Calculated properties

* reaction Ti(N(CH3)2)4* → Ti(CH3NCH2)(N(CH3)2)3* + H* on Si-terminated C54-TiSi2(111) precovered with 7.7 CH3 per nm², surface cell area 1.82 nm²: rev-vdW-DF2 (remark: this method missed its lab check on clean surfaces' barriers; the surface itself rearranges) E<sub>a</sub> from the adsorbed reactant 1.72 eV, E<sub>a</sub>,app (from the gas-phase reactant) 1.16 eV
* zinc-blende ZnSe (space group F-43m), In on Zn's site next to a vacancy of Se, charge -1, atom: Se with 3 Zn at 2.44 to 2.45 Å and 1 In at 2.79 Å, 2.5 Å from the defect: HSE06 ΔSCF on r2SCAN geometries (remark: such values missed their lab check, which had only other elements) Se 3d XPS chemical shift relative to the defect-free host -0.57 eV
* 4H-CSi (space group No. 186), tantalum atom occupying a carbon lattice site (Ta<sub>C</sub>), 4H polytype, C k site, charge state +2, 1 unpaired electron, Ta relaxed off-site, free-carrier scattering neglected, defect concentration 1×10²⁰ cm⁻³: r2SCAN + T-matrix and Boltzmann transport (remark: this method missed its lab check on dopants that give free carriers; the defect's scattering is probably a little low; leaves out scattering by the defect's spin or reorientation) avg. phonon-defect scattering rate (ΔIFC only, f = 2 THz) 0.46 ns⁻¹, avg. phonon-defect scattering rate (ΔIFC only, f = 3 THz) 2.6 ns⁻¹, avg. phonon-defect scattering rate (ΔIFC only, f = 4 THz) 11 ns⁻¹, avg. phonon-defect scattering rate (ΔIFC only, f = 6 THz) 180 ns⁻¹, avg. phonon-defect scattering rate (ΔIFC only, f = 8 THz) 190 ns⁻¹, avg. phonon-defect scattering rate (ΔIFC only, f = 12 THz) 220 ns⁻¹
* Pca2₁ ZrO<sub>2</sub> with Ba on 3.12% and W on 3.12% of the cation sites, relaxed lattice parameters and positions (zero stress), one Zr<sub>30</sub>BaWO<sub>64</sub> SQS, no configurational averaging: r2SCAN+rVV10 effective number of nearest neighbors of Ba 7.0, average bond length of Ba 2.495 Å, effective number of nearest neighbors of Zr 6.6, average bond length of Zr 2.145 Å, effective number of nearest neighbors of W 6.1, average bond length of W 1.966 Å
* amorphous MoN with one added Au atom, largest interstitial voids as initial sites, relaxed, arithmetic mean over sites: r2SCAN (remark: not checked against measurements; a learned potential made the glass) solution energy referenced to bulk Au 1.78 eV
* HF-mediated Si–Ge bond scission in the SiGe model cluster SiH<sub>2</sub>(GeH<sub>3</sub>)-GeH<sub>3</sub> in water, 1 M etchant, 2 more waters treated explicitly, associative channel: B3LYP-D4/C-PCM (remark: this method missed its lab check; ωB97M-V's barriers for Ge and SiGe are far above those from measured etch rates) ΔG at 25 °C from the lower to the upper of the two points defining the ωB97M-V barrier 127.5 kJ/mol
* Si(001)-(2×1) slab with the remaining surface sites passivated by hydrogen, band of the bend of SiH bonded to two Si (mixed with the bend of H bonded to two Si; the lower in wavenumber of 2 such; one mode per cell) at the reacting site after the step Cl* + H* → HCl(g) (with both atoms from the first of two neighbouring top atoms that aren't dimerised (SiH-Cl and SiH-H); each site atom also has an outer H), cell area 2.4 nm²: rev-vdW-DF2 (remark: not checked against measurements; the product may have lower forms) I<sub>IR</sub> per cell (E ⊥ surface) 0.1 km/mol
* Mo<sub>3</sub>Si (space group No. 223), bound He–vacancy pair, with the vacancy on the Mo site,, He coordination: 2 Mo + 4 Si: r2SCAN shortest He-Mo interatomic distance 2.29 Å, shortest He-Si interatomic distance 2.70 Å, He–vacancy distance (vacancy on the nearest ideal Mo site) 0.00 Å
* gaseous VOF, name: fluorooxovanadium: G0W0@ωB97X-D3(BJ)//ωB97X-D3(BJ) (remark: not checked against measurements) ionisation energy of occupied level 1, counted from the highest, degenerate levels grouped 9.3 eV, ionisation energy of occupied level 2, counted from the highest, degenerate levels grouped 12.0 eV, ionisation energy of occupied level 3, counted from the highest, degenerate levels grouped 12.3 eV, ionisation energy of occupied level 4, counted from the highest, degenerate levels grouped 14.0 eV, ionisation energy of occupied level 5, counted from the highest, degenerate levels grouped 14.9 eV, ionisation energy of occupied level 6, counted from the highest, degenerate levels grouped 27.6 eV
* LaCl<sub>3</sub> bulk phase (space group P63/m), etch reaction LaCl3(s) + 3 HBr(g) → LaBr3(g) + 3 HCl(g): rev-vdW-DF2//r2SCAN+rVV10 (remark: only r2SCAN+rVV10 has a lab check's verdict) energy of the overall reaction per atom removed 3.07 eV
* wurtzite-structure AlN containing 8.33 at.% magnesium and 8.33 at.% titanium relative to total cations, (0001) film, -2% biaxial strain, one Al<sub>40</sub>Mg<sub>4</sub>Ti<sub>4</sub>N<sub>48</sub> SQS, lowest-barrier unconstrained switching path found, 48 f.u.: r2SCAN (remark: not checked against measurements) polarization switching barrier 83.8 meV per formula unit
* α-cristobalite SiO2(101) with 4.9 single silanols per nm², reaction O-W(NtBu)2(NMe2)* + NH2 → O-W(NtBu)2(NMeCH2)* + NH3 (hydrogen abstraction by a radical; following O-H* + W(NtBu)2(NMe2)2 → O-W(NtBu)2(NMe2)* + HNMe2; the grafted W is bonded to one O of the surface), 1.63 nm² cell: r2SCAN+rVV10 position of the slab's highest filled level on the vacuum scale prior to the reaction step -5.58 eV, E<sub>LUMO</sub> − E<sub>vac</sub> of the slab before reaction -1.39 eV, outward dipole change Δμ per cell (TS − initial surface) -0.20 e Å
* wurtzite AlN (space group No. 186), complex formed by a nitrogen vacancy and a boron atom occupying an aluminum lattice site (V<sub>N</sub>–B<sub>Al</sub>), total magnetic moment 0 μB for q = +1 and 1 μB for q = 0: DD-r2SCAN (remark: such values missed their lab check) full width at half maximum of the emission band at 0 K for electron capture at charge +1 0.52 eV, free-to-bound emission linewidth at 0 K (hole capture in charge state 0) 0.70 eV
* the reaction CO* → C* + O* on Al/Co-terminated CoAl(110) precovered with 6.6 AlCl per nm², 0.91 nm² cell: harmonic transition-state theory on optB88-vdW//rev-vdW-DF2 (remark: the same calculation in rev-vdW-DF2 missed its lab check on clean surfaces' barriers; any barrier to entering the layer is left out) log10(reaction probability per collision from the gas) at 300 °C, site blocking by the layer ignored -4.2
* SiF<sub>4</sub>* → SiF<sub>3</sub>* + F* elementary reaction on Si-terminated IrSi ((011) facet, axes b < a < c) with an Cl precoverage of 5.1 per nm², surface cell area 1.57 nm²: RPBE//rev-vdW-DF2 (remark: the layer rearranges into a higher form than its reference, and a lower one may exist; the reactant is unbound in this method, so this means little) E<sub>a</sub> from the adsorbed reactant 2.20 eV
* Ca-doped polar orthorhombic (Pca2_1) Hf<sub>0.5</sub>Zr<sub>0.5</sub>O<sub>2</sub> with Ca on 3.12% of cation sites, compensating vacancies on 1.56% and uncompensated vacancies on 1.56% of the O sites, cell and ions relaxed to zero stress, single Zr<sub>16</sub>Hf<sub>15</sub>CaO<sub>62</sub> SQS cell, single-domain state, 1 along the long axis, 3 along P measured from the fluorite phase: LDA (remark: not checked against measurements) C<sub>11</sub> 393 GPa, C<sub>22</sub> 397 GPa, C<sub>33</sub> 386 GPa, C<sub>23</sub> 140 GPa, C<sub>13</sub> 134 GPa, C<sub>12</sub> 164 GPa
* structurally rearranged, initially clean (001) face of monoclinic ZrO<sub>2</sub> with 8.4 oxygen atoms per square nanometer each replaced by 2 F, reaction O(surface) + 2 HF(g) → 2 F(surface) + H2O(g), 1.07 nm² surface cell: HSE06//r2SCAN+rVV10 (remark: not checked against measurements; a rebuilt layer, which a real surface needn't reach) mean differential reaction energy over the range from zero to this coverage -1.82 eV, coverage-averaged reaction energy, 5.6 nm⁻² → this coverage -1.18 eV
* Rh(hfac)(CO)<sub>2</sub>(g) + HCl(g) → RhCl(CO)<sub>2</sub>(g) + Hhfac(g), Hhfac: hexafluoroacetylacetone (enol), hfac: hexafluoroacetylacetonate: ωB97M-V//ωB97X-D3(BJ) (remark: this method missed its lab check on activation energies; the saddle lies below the separated products) enthalpic barrier at 298 K from infinitely separated reactants along the singlet reaction path 53.8 kJ/mol
* gas-phase dissociative electron attachment e⁻ + WCl5(NEt2) → WCl4(NEt2)⁻ + Cl: B2GP-PLYP-D3(BJ)//ωB97X-D3(BJ) (remark: not checked against measurements) minimum energy thermochemically required for the reaction at 0 K -0.27 eV
* initially bare MgO(100), after adsorbing 8.5 HCl per nm², removal of one surface atom as H2O(g), 1.41 nm² cell: HSE06//r2SCAN+rVV10 (remark: not checked against measurements; a rebuilt layer, which a real surface needn't reach; an upper bound) E<sub>removal</sub> (easiest site found, any ligands from the surface) 2.53 eV
* zinc-blende GaP (space group F-43m), Mg on Ga's site next to Zn on Ga's site, charge -1, spin 1/2, about Cs symmetry, nucleus: Ga with 4 P at 2.32 to 2.37 Å, 2.32 Å from the atom with the most spin, mean of 2 alike: DD-PBE0 on HSE06 geometries (remark: probably depends on the cell's size) spin density integrated over the atom's Voronoi cell 0.001 electrons
* zinc blende AsGa, silver atom occupying a gallium lattice site (Ag<sub>Ga</sub>), total magnetic moment 1 μB for q = -1 and 0 μB for q = -2: HSE06 charge-state transition level (−/2−) referenced to the VBM 0.58 eV, charge-state transition level (−/2−) under the CBM 0.77 eV [expt.: AsGa (F-43m): defect level above the valence band = 0.238 eV (for Ag, acceptor, second of two levels)]
* hexagonal GaN, complex formed by a gallium vacancy and a beryllium atom occupying a gallium lattice site (V<sub>Ga</sub>–Be<sub>Ga</sub>), charge -1, spin 3/2, about C1 symmetry, nucleus: Ga with 4 N at 1.93 to 1.95 Å, 3.93 Å from the atom with the most spin: r2SCAN on HSE06 geometries (remark: the sign means little, as η is near 1) nuclear quadrupole coupling constant (NQCC) of gallium-69 -8.83 MHz
* free-standing (101) slab of tetragonal (P42/nmc) ZrO<sub>2</sub> with 6 cation layers, hkl for a 3.6 × 3.6 × 5.2 Å cell, adsorbate-free, 2 Zr → Sm substitution + 1 O vacancy per 45 Å² cell, Sm in cation layer 2 (surface = 1): LDA on r2SCAN+rVV10 geometries (remark: not checked against measurements) Sm solution energy with bixbyite Sm<sub>2</sub>O<sub>3</sub> as source and monoclinic ZrO<sub>2</sub> as sink -0.641 eV per Sm, vacuum-level step change ΔΔE_vac (doped minus undoped, dopant side minus opposite side) -1.06 eV
* a single Zn adatom at a B step (with a triangular microfacet) of Au(111): r2SCAN+rVV10 total-energy difference, adatom at the base of the step minus adatom on the terrace -0.551 eV
* CH<sub>3</sub>N(CH<sub>3</sub>)CH<sub>2</sub>CH<sub>2</sub>* → N(CH<sub>3</sub>)<sub>2</sub>* + C<sub>2</sub>H<sub>4</sub>* on Al-terminated Ni<sub>2</sub>Al<sub>3</sub>(10-11): harmonic transition-state theory on r2SCAN+rVV10//rev-vdW-DF2 (remark: the same calculation in rev-vdW-DF2 missed its lab check on barriers) log10 of the forward rate constant in s⁻¹ at 200 °C 1.1, log10 of the forward rate constant in s⁻¹ at 300 °C 3.5, log10 of the forward rate constant in s⁻¹ at 400 °C 5.2, log10 of the site-normalized backward rate constant in s⁻¹ at unit coverages, 300 °C -5.4
* β-Si3N4(0001) with 6.0 OH and 6.0 NH per nm², band of the O-H stretch of hydrogen-bonded OH bonded to Si (the higher in wavenumber of 2 such; 2 modes per cell) at the reacting site after the step O-H* + Hf(NMe2)4 → O-Hf(NMe2)3* + HNMe2, 1.5 nm² cell: rev-vdW-DF2 (remark: not checked against measurements; the product may have lower forms) I<sub>IR</sub> per cell (E ⊥ surface) 28 km/mol
* BN (space group F-43m), Si on B's site, charge 0, spin 1/2, about C3v symmetry, nucleus: N with 4 B at 1.57 Å, 4.67 Å from the atom with the most spin: r2SCAN on HSE06 geometries (remark: this charge is never the stable one; the cell is far too small for this state; in a test radical the isotropic part was over 25% off the all-electron value) isotropic hyperfine parameter A<sub>iso</sub> of ¹⁴N 13.5 MHz, ¹⁴N dipolar HFCC A<sub>dip</sub> (A∥ = A<sub>iso</sub> + 2A_dip) 0.02 MHz
* reaction Al(CH3)* → Al* + CH3* on Al/Ir-terminated IrAl(110) precovered with 9.8 Al per nm², surface cell area 1.02 nm²: rev-vdW-DF2 (remark: this method missed its lab check on clean surfaces' barriers; the search may have missed a lower arrangement of the layer) transition-state energy relative to the separately adsorbed products 0.69 eV, ΔE<sub>TS</sub> relative to the clean surface (gas-phase reference for both) -0.21 eV
* first intermediate in the aqueous cleavage of the Ge-O bond of Ge(OH)F2-OSiH3 (a cluster model of SiGe's oxide) by HCl, 3 further explicit waters, etchant at 1 mol/L, its parts already together, associative path; at this point: adduct: ωB97M-V/SMD//B3LYP-D4 Wiberg bond index of the Ge–O bond to the leaving group 0.68, intrinsic atomic orbital partial charge on the central germanium atom 1.66 e, IAO partial charge of the leaving oxygen atom -0.96 e, WBI of the newly formed Ge–Cl bond 0.82
* wurtzite Zn0.67Mg0.33O with La on 4.17% of the cation sites and compensating vacancies on 2.08% of the cation sites, stress-free, one quasi-random Zn29Mg16La2O48 cell, single domain: HSE06 (remark: the same calculation in r2SCAN+rVV10 missed its lab check) piezoelectric strain constant d<sub>33</sub> 15.1 pm/V, piezoelectric strain constant d<sub>31</sub> -6.2 pm/V, piezoelectric strain constant d<sub>15</sub> -8.3 pm/V, clamped-film piezoelectric coefficient d33,f along c 8.56 pm/V
* organosilica glass (SiCOH) with Si:CH3 = 3:1 (model composition Si<sub>30</sub>C<sub>10</sub>O<sub>55</sub>H<sub>30</sub>), reaction Si-O + H2S → Si-SH + H-O of one molecule with one Si-O bond, state: pre-reaction complex, site: one bond selected for low TS energy, length: 1.63 Å, attacked Si neighbours: 4 O, leaving O neighbours: 2 Si, bond angle at leaving O: 126°: r2SCAN+rVV10 (remark: the glass is a bond-switching model) Bader effective charge of the Si being attacked 3.26 e, Bader charge of the leaving oxygen -1.63 e, Bader charge of the sulfur from the molecule 0.05 e, Bader charge on the transferred H atom -0.02 e